Rb$_2$Mo$_3$O$_{10}$ (C2/c, No. 15) by r2SCAN -> stiffness coefficient c$_{46}$ -2.6 GPa
YAu$_4$ZnAl$_2$ (R$\bar{3}$m, No. 166) by r2SCAN -> shear modulus μ 34.0 GPa, Young modulus 92.7 GPa, Poisson's ratio 0.36, density ρ 11.4 g/cc, incompressibility K 108 GPa, universal anisotropy index A^U 1.6